| Compound | System | Functional | Remark | ΔE = E_final − E_initial [eV] |
|---|---|---|---|---|
| an O vacancy near the interface of SiO2 on Ge(001) | 0.5 Å into the amorphous SiO2 from interface 1, total charge 0, reaction: Si-Ge + H2O → Si-OH + H-Ge | HISS | one path at one site in one model; may include a change elsewhere in the stack; not checked against measurements | -0.57 |
| N3≡Ga• dangling bond near the SiO2/Al0.25Ga0.75N polar-face interfaces | 0.6 Å into the Al0.25Ga0.75N from interface 1, the metal face, (0001), of Al0.25Ga0.75N against SiO2, total charge 0, reaction: among the atoms of Ga-H + H2O, a step that breaks Ga-H and O-H and forms Ga-O and H-H | r2SCAN+rVV10 | one path at one site in one model; not checked against measurements | 0.97 |
| C dangling bond (three Si back bonds) near the interface of SiO2 with the polar faces of 4H-SiC | 0.8 Å into the 4H-SiC from interface 2, the C face, (000-1), of 4H-SiC against SiO2, total charge +1, reaction: among the atoms of C-H + H in a bond of the channel, a step that breaks C-H and Si-H and forms C-H and C-Si | r²SCAN | one path at one site in one model; the products have a lower arrangement; the same calculation in HSE06 missed its lab check | 0.06 |
| O vacancy close to the Si(001)/HfO2 interface | 2.7 Å into the amorphous HfO2 from interface 1, the upper (001) face of Si against HfO2, total charge 0, reaction: the O vacancy + H2 → 2 H on its cations | r²SCAN | one path at one site in one model; the start was held apart, and is no minimum; the H2 is bound to the site; not checked against measurements | -2.09 |
| an As dangling bond (backed by two Ga and one As) near the interface of Al2O3 on As-terminated GaAs(001) | 1.2 Å into the GaAs from interface 1, the upper As-terminated (001) face of GaAs against Al2O3, total charge 0, reaction: As• + HF → As-F + H | r2SCAN+rVV10 | one path at one site in one model; the released atom ends up bonded, not free; an end point may not be fully relaxed; the path dips below its start; not checked against measurements | 1.04 |
| V_O defect in the interface region of a-ZrO2 on a-Al2O3 | 5.4 Å into the amorphous ZrO2 from interface 1, total charge 0, reaction: the O vacancy + H2 → 2 H on its cations | r²SCAN | one path at one site in one model; the start was held apart, and is no minimum; the H2 is bound to the site; not checked against measurements | -1.61 |
| As dangling bond with mixed Al/Ga/In back bonds (one of each) near the As-terminated In0.5Ga0.5As(001)/Al2O3 interface | 1.0 Å into the In0.5Ga0.5As from interface 2, the lower As-terminated (001) face of In0.5Ga0.5As against Al2O3, total charge 0, reaction: As-H → bare As + H on a nearby anion | r²SCAN | one path at one site in one model; may include a change elsewhere in the stack; not checked against measurements | 0.42 |
| a regular Al-O bond near the interface of amorphous Al2O3 on SnO(001) | 0.4 Å into the amorphous Al2O3 from interface 1, total charge 0, reaction: Al-O + HF → Al-F + H-O | RPBE | one path at one site in one model; the bonds that change differ from those named; an end point may not be fully relaxed; may include a change elsewhere in the stack; the path dips below its start; not checked against measurements | -0.55 |
| Si3≡Si• dangling bond near the Al2O3/Si(001) interface | 0.9 Å into the Si from interface 1, the upper (001) face of Si against Al2O3, total charge 0, reaction: Si-H + NH3 → Si-NH2 + H2 | r²SCAN | one path at one site in one model; an end point may not be fully relaxed; the path dips below its start; not checked against measurements | -0.60 |
| SiO2 on Si0.5Ge0.5(001) with the in-plane lattice parameter of the Si0.5Ge0.5 fixed to that of Si | Si dangling bond (backed by two Si and one Ge, a model of the Pb1 centre) near the interface, 1.0 Å into the Si0.5Ge0.5 from interface 1, total charge 0, reaction: Si• + HCl → Si-Cl + H | HSE | one path at one site in one model; not checked against measurements | 1.29 |
| an O vacancy near the interface of orthorhombic Hf0.5Zr0.5O2(100) on amorphous Al2O3 | 0.8 Å into the orthorhombic Hf0.5Zr0.5O2 from interface 1, total charge +1, reaction: H in the O vacancy → the vacancy + H on a nearby anion | HISS | one path at one site in one model; the products have a lower arrangement; not checked against measurements | 3.34 |
| V_O near the interface of SiO2 on Si0.75Ge0.25(001), Si0.75Ge0.25 lattice-matched in plane to Si | 0.9 Å into the Si0.75Ge0.25 from interface 1, total charge 0, reaction: Si-Si + HCl → Si-Cl + H-Si | r²SCAN | one path at one site in one model; an end point may not be fully relaxed; not checked against measurements | -1.15 |